Simulation summary

Q: What does SCAN+rVV10 give for tetragonal VHfTaO6 in No. 102?
A: The magnetic moment per atom is 0.2 μ_B/atom.

Task: estimate the DFT (PBEsol) result for trigonal RbFeO6I in No. 149 (under 10 GPa).
Answer: magnetic moment per atom 0.2 μ_B/atom

Task: estimate the hybrid DFT (HSE06) result for tetragonal PuPt2Si2 in No. 129 (under biaxial strain of +1.5% in the (001) plane) (remark: not the ground state).
Answer: magnetic moment per atom 1.1 μ_B/atom

Q: What does M06-SX give for Ba2UCrO6 in P4/mmm (P4/mmm order with 33% unlike pairs)?
A: The magnetic moment per atom is 0.4 μ_B/atom.